Within CCSD(T)//ωB97X-D3(BJ), gaseous MeSO3H (name: methanesulfonic acid) (remark: not checked against measurements) is found to have an adiabatic electron affinity (the anion is in loosely held pieces) of 0.10 eV and an anion vertical detachment energy (the anion is in loosely held pieces) of 4.06 eV.
Within PBE0-D3(BJ)//ωB97X-D3(BJ), gaseous Ir(OH) (name: hydroxoiridium) (remark: not checked against measurements; a ground state's spin is unsure) is found to have an adiabatic electron affinity of 1.23 eV.
gaseous GaMe3(OH2) (name: aquatrimethylgallium) was studied in ωB97M-V//ωB97X-D3(BJ) (remark: not checked against measurements; the ion is at best metastable; a dipole-bound anion wouldn't show in this basis), where its adiabatic electron affinity (the anion is in loosely held pieces) equals -0.21 eV.
gaseous AcOtBu (name: tert-butyl acetate) was studied in PBE0-D3(BJ)//ωB97X-D3(BJ) (remark: not checked against measurements; the ion is at best metastable), where its adiabatic electron affinity (the anion is in loosely held pieces) equals -0.08 eV and its anion vertical detachment energy (the anion is in loosely held pieces) equals 2.87 eV.
gaseous SiH2(NHMe2) (name: (dimethylamine)dihydridosilicon) was studied in CCSD(T)//ωB97X-D3(BJ) (remark: not checked against measurements; the ion is at best metastable; a dipole-bound anion wouldn't show in this basis), where its adiabatic electron affinity (the anion is in loosely held pieces) equals -0.01 eV.
gaseous Si(nPr)F3 (name: trifluoro(propyl)silane) was studied in PBE0-D3(BJ)//ωB97X-D3(BJ) (remark: this method's mean absolute error is over its lab check's limit; the ion is at best metastable; a dipole-bound anion wouldn't show in this basis), where its adiabatic electron affinity equals -0.79 eV.
Within CCSD(T)//ωB97X-D3(BJ), gaseous PH2(CF3) (name: (trifluoromethyl)phosphine) (remark: not checked against measurements; the ion is at best metastable) is found to have an adiabatic electron affinity of -0.67 eV and an anion vertical detachment energy of 1.11 eV.
gaseous SiMe2Cl (name: chlorodimethylsilicon) was studied in ωB97M-V//ωB97X-D3(BJ), where its adiabatic electron affinity equals 1.60 eV.
Within B2GP-PLYP-D3(BJ)//ωB97X-D3(BJ), gaseous BH3(OMe2) (name: (dimethyl ether)trihydridoboron) (remark: not checked against measurements; the ion is at best metastable; a dipole-bound anion wouldn't show in this basis) is found to have an adiabatic electron affinity (the anion is in loosely held pieces) of -0.56 eV.
gaseous CF3CF2CCCF2 was studied in ωB97M-V//ωB97X-D3(BJ) (remark: not checked against measurements), where its adiabatic electron affinity equals 2.35 eV.
Within PBE0-D3(BJ)//ωB97X-D3(BJ), gaseous WSCl (name: chlorosulfidotungsten) (remark: not checked against measurements; a ground state's spin is unsure) is found to have an adiabatic electron affinity of 1.87 eV and an anion vertical detachment energy of 1.95 eV.
Within ωB97M-V//ωB97X-D3(BJ), gaseous SeO (name: selenium monoxide) is found to have an adiabatic electron affinity of 1.44 eV.
gaseous YCl2(OMe2) (name: dichloro(dimethyl ether)yttrium) was studied in ωB97M-V//ωB97X-D3(BJ) (remark: not checked against measurements), where its adiabatic electron affinity (the anion is in loosely held pieces) equals 0.63 eV.
gaseous Al(GeH3)Cl (name: chloro(germyl)aluminium) was studied in ωB97M-V//ωB97X-D3(BJ) (remark: not checked against measurements), where its adiabatic electron affinity equals 2.09 eV.
gaseous AlMeCl2 (name: dichloro(methyl)aluminium) was studied in PBE0-D3(BJ)//ωB97X-D3(BJ) (remark: not checked against measurements), where its adiabatic electron affinity equals 0.89 eV and its anion vertical detachment energy equals 1.98 eV.
Within CCSD(T)//ωB97X-D3(BJ), gaseous Ti(NH2)3 (name: triamidotitanium) (remark: not checked against measurements; a ground state's spin is unsure; more diffuse functions might bind the anion more; the ion is at best metastable) is found to have an adiabatic electron affinity of -0.06 eV and an anion vertical detachment energy of 0.27 eV.
Within PBE0-D3(BJ)//ωB97X-D3(BJ), gaseous GaH(NH2)2 (name: diamidohydridogallium) (remark: not checked against measurements; the ion is at best metastable) is found to have an adiabatic electron affinity of -0.26 eV and an anion vertical detachment energy of 0.55 eV.
Within r2SCAN-D4//ωB97X-D3(BJ), gaseous SiHF3 (name: trifluorosilane) (remark: this method's mean absolute error is over its lab check's limit; the ion is at best metastable) is found to have an adiabatic electron affinity of -0.56 eV.
Within ωB97M-V//ωB97X-D3(BJ), gaseous GeMe2(NEt2) (name: (diethylamido)dimethylgermanium) (remark: not checked against measurements) is found to have an adiabatic electron affinity of 1.34 eV.
gaseous AsClBr (name: bromochloroarsenic) was studied in PBE0-D3(BJ)//ωB97X-D3(BJ) (remark: not checked against measurements; a ground state's spin is unsure), where its adiabatic electron affinity equals 1.73 eV and its anion vertical detachment energy equals 1.86 eV.
Within CCSD(T)//ωB97X-D3(BJ), gaseous Rh(N2) (name: (dinitrogen)rhodium) (remark: not checked against measurements; a large triples correction) is found to have an adiabatic electron affinity of 1.13 eV.
gaseous Zn(NEt2)2 (name: bis(diethylamido)zinc) was studied in B2GP-PLYP-D3(BJ)//ωB97X-D3(BJ) (remark: not checked against measurements; the ion is at best metastable), where its adiabatic electron affinity equals -0.27 eV and its anion vertical detachment energy equals 0.95 eV.
Within B2GP-PLYP-D3(BJ)//ωB97X-D3(BJ), gaseous tBuI (name: tert-butyl iodide) (remark: not checked against measurements) is found to have an adiabatic electron affinity (the anion is in loosely held pieces) of 0.85 eV and an anion vertical detachment energy (the anion is in loosely held pieces) of 3.11 eV.
Within ωB97M-V//ωB97X-D3(BJ), gaseous Co(SiH3) (name: (silyl)cobalt) (remark: not checked against measurements; the double hybrid and the other functionals disagree; a ground state's spin is unsure) is found to have an adiabatic electron affinity of 0.74 eV and an anion vertical detachment energy of 0.95 eV.
gaseous C2F5CH=CH2 (name: 3,3,4,4,4-pentafluoro-1-butene) was studied in PBE0-D3(BJ)//ωB97X-D3(BJ) (remark: not checked against measurements; the ion is at best metastable; a dipole-bound anion wouldn't show in this basis), where its adiabatic electron affinity (the anion is much stretched) equals -0.05 eV.
gaseous SiEtF2 (name: ethyldifluorosilicon) was studied in r2SCAN-D4//ωB97X-D3(BJ) (remark: this method's mean absolute error is over its lab check's limit), where its adiabatic electron affinity equals 1.40 eV.
gaseous Zn(NEtMe)2 (name: bis(ethylmethylamido)zinc) was studied in B2GP-PLYP-D3(BJ)//ωB97X-D3(BJ) (remark: not checked against measurements; the ion is at best metastable), where its adiabatic electron affinity equals -0.16 eV and its anion vertical detachment energy equals 1.01 eV.
gaseous SbH2(iPr) (name: dihydrido(isopropyl)antimony) was studied in r2SCAN-D4//ωB97X-D3(BJ) (remark: not checked against measurements; the ion is at best metastable), where its adiabatic electron affinity equals -0.47 eV and its anion vertical detachment energy equals 0.60 eV.
gaseous InCl(OCH2CF3) (name: chloro(2,2,2-trifluoroethoxo)indium) was studied in ωB97M-V//ωB97X-D3(BJ) (remark: not checked against measurements), where its adiabatic electron affinity equals 3.38 eV.
gaseous SOCl (name: chlorooxosulfur) was studied in PBE0-D3(BJ)//ωB97X-D3(BJ) (remark: this method's mean absolute error is over its lab check's limit; a ground state's spin is unsure), where its adiabatic electron affinity equals 1.74 eV.
Within PBE0-D3(BJ)//ωB97X-D3(BJ), gaseous SiHCl2I (name: dichloroiodosilane) (remark: not checked against measurements) is found to have an adiabatic electron affinity of 1.05 eV and an anion vertical detachment energy of 2.68 eV.
Within r2SCAN-D4//ωB97X-D3(BJ), gaseous SiPhF3 (name: trifluoro(phenyl)silane) (remark: not checked against measurements; the ion is at best metastable; a dipole-bound anion wouldn't show in this basis) is found to have an adiabatic electron affinity of 0.08 eV.